{"compound": "interstitial H at the coincidence interface of B20 CoSi(001) with two sheets of graphene", "system": "one solute per 0.77 nm² of interface, 4:15 surface-cell match, rotation angle 15°, graphene under 0.8% and -3% in-plane strain", "method": "RPBE+D4", "remark": "not checked against measurements; an idealized interface, with no sites tried inside the graphene; the interface was relaxed in a higher electronic state", "segregation energy from an interstitial site in bulk CoSi (negative if bound) (most stable site) [eV]": -0.85}